{"compound": "trigonal CaMg2Sb2 (calcium magnesium antimonide)", "space_group": "P-3m1", "method": "r²SCAN", "calculated Kane energy EP of the lowest direct interband transition [eV]": 0.00}
{"compound": "rhombohedral Li4ZnAs2 (lithium zinc arsenide)", "space_group": "R3m", "method": "r2SCAN+rVV10", "lowest Γ-point optical vibrational wavenumber [cm⁻¹]": 89, "highest phonon frequency at Γ with the non-analytical term correction [cm⁻¹]": 481}
{"compound": "hexagonal Co3SnGe2 (cobalt tin germanide)", "space_group": "P6/mmm", "method": "phonons alone in PBEsol, at 300 K", "electronic mean free path ℓ at T = 300 K [nm]": 12.2}
{"compound": "rhombohedral Y2(O2)3", "space_group": "R-3c", "method": "r2SCAN+rVV10", "calculated smallest valence-to-conduction band separation at the same k-point [eV]": 4.15}
{"compound": "hexagonal WMoS4 (tungsten molybdenum sulfide)", "space_group": "P-6m2", "method": "HSE06", "Nv*K* for holes (HSE06)": 1, "m*_DOS,h (HSE06) [m_0]": 0.59, "smallest principal hole effective mass (HSE06) [m_0]": 0.51, "largest eigenvalue of the HSE06 hole effective mass tensor [m_0]": 0.84, "smallest HSE06-calculated vertical energy distance from the hole band to the next band near the VB edge [eV]": 0.73, "assured hole Fermi surface complexity factor (HSE06)": 1}
{"compound": "hexagonal B2SeS", "space_group": "P63mc", "method": "r2SCAN+rVV10", "cell volume per atom [Å³/atom]": 15}
{"compound": "orthorhombic intermetallic LaMg2Pd", "space_group": "Cmcm", "method": "r²SCAN", "highest Γ-point phonon frequency without LO–TO splitting [cm⁻¹]": 246, "min. optical phonon freq. [cm⁻¹]": 68, "vibrational frequency of lanthanum moving in phase with its own copies [cm⁻¹]": 88}
{"compound": "tetragonal intermetallic Hf3Nb4Pt", "space_group": "P4/mmm", "method": "r²SCAN", "magnetic moment per atom [μB per atom]": 0.0}
{"compound": "orthorhombic HfSnO4 (hafnium tin oxide)", "space_group": "Cmmm", "method": "r²SCAN", "r2SCAN electronic dielectric constant": 4.17}
{"compound": "monoclinic Cr3Mn2ZnSi9 (chromium manganese zinc silicide)", "space_group": "C2", "method": "r²SCAN", "density [g/cm^3]": 5.60, "energy above the lowest-energy combination of other phases [meV atom⁻¹]": 67, "E_coh per atom [eV/atom]": 4.21}
{"compound": "orthorhombic vanadium pentoxide (V2O5)", "space_group": "P212121", "method": "r²SCAN", "energy above the lowest-energy combination of other phases [meV atom⁻¹]": 35}
{"compound": "tetragonal intermetallic ZrTiSn", "space_group": "I4/mmm", "method": "PBE", "density [g/cm^3]": 6.76, "energy above the lowest-energy combination of other phases [meV atom⁻¹]": 15, "E_coh per atom [eV/atom]": 5.32, "electronic density of states at the Fermi level N(EF) [per eV per atom]": 0.73}
{"compound": "cubic Ba2HfZrO6 (barium hafnium zirconium oxide)", "space_group": "Fm-3m", "method": "r²SCAN", "ΔHf [eV/atom]": -3.6}
{"compound": "pyrochlore neodymium zirconate", "method": "r2SCAN, of the electrons alone, at long wavelengths", "refractive index": 2.108, "birefringence": 0.000}
{"compound": "Ge4Te2SeS", "space_group": "Cm", "method": "HSE06", "calculated smallest valence-to-conduction band separation at the same k-point [eV]": 0.94}
{"compound": "orthorhombic Ba2PbI6 (barium lead iodide)", "space_group": "Immm", "method": "r2SCAN+rVV10", "min. optical phonon freq. [cm⁻¹]": -23, "highest phonon frequency [cm⁻¹]": 118}